DFT results

nickel monosilicide [Pnma], MnP-type, b < a < c, (100)[010] shear, all other stress components relaxed / r2SCAN meta-GGA / linear-elastic shear modulus: 140 GPa
gas-phase reaction Cu(nacnac)(OH2) → Cu(nacnac) + H2O, nacnac: N,N'-dimethyl-2,4-pentanediiminato / PBE0-D3(BJ) (remark: this method missed its lab check) / bond strength as the dissociation enthalpy at T = 298 K: 27.3 kJ/mol / entropy change of the reaction at 298 K and 1 bar: 109 J/(mol K)
the reaction Al(CH3CH(CH2)CH3)3* + ScCl3* → Al(CH3CH(CH2)CH3)3Cl* + ScCl2* on Al/Sc-terminated Al3Sc(111) / r2SCAN+rVV10//rev-vdW-DF2 (remark: the same calculation in rev-vdW-DF2 missed its lab check; only an estimate, as no saddle converged; the top lies below the separated reactants or products) / activation energy E_a (reference: reactants adsorbed separately): 1.10 eV
t-PbTiO3, 180° domain wall, (110) wall plane, at -2% biaxial strain perpendicular to the polar axis / r2SCAN+rVV10 / mean Pb bond length in the bulk-like region of a domain: 2.622 Å / mean Ti bond length in the bulk-like region of a domain: 1.914 Å / mean Pb bond length at the domain wall: 2.662 Å / mean Ti bond length at the domain wall: 1.911 Å / avg. Pb bond length, DW migration TS: 2.731 Å / avg. Ti bond length, DW migration TS: 1.950 Å
pristine Cu(111), ordered monolayer of the carboxylic acid C12H25NO2 (R-COOH → RCOO* + ½ H2, R = 11-aminoundecyl), 3.64 molecules/nm², 1 per cell / r2SCAN+rVV10 on rev-vdW-DF2 geometries (remark: this kind of calculation missed its lab check; such changes were mostly too negative) / ΔΦ: -1.60 eV
amorphous indium gallium zinc oxide with an atomic ratio of In:Ga:Zn = 1:3:6, O atom (bonded to 2 Ga and 2 Zn at 1.88 to 2.10 Å), pristine structure from quench run 2 / r2SCAN meta-GGA (remark: such values missed their lab check; a learned potential made the glass) / ¹⁷O C_Q: 2.87 MHz / electric-field-gradient (EFG) asymmetry η: 0.69
neutral Pd atom interacting with a neutral Re atom in vacuum, lowest potential curve found, separated-atom asymptote set to zero / scalar-relativistic LDA (remark: not checked against measurements) / V(r = 0.9 Å): 398.2 eV / V(r = 1 Å): 239.1 eV
amorphous SiO2 with 4.1 OH/nm², inhibitor layer of pyrrole (bound by pyrrole + OH* → C4H4N* + H2O), A = 1.45 nm² per cell / HSE06-D3(BJ)//r2SCAN+rVV10 (remark: r2SCAN+rVV10 missed its lab check on layers' densities and losses; one patch of a glass that a learned potential made; the full layer is unfavourable at 200 °C and 100 Pa; the slab has a lower form; this layer may not form) / differential reaction energy per molecule between coverages of 2.1 and 2.8 nm⁻²: 0.70 eV / differential reaction energy per molecule between coverages of 2.8 and 3.4 nm⁻²: 1.06 eV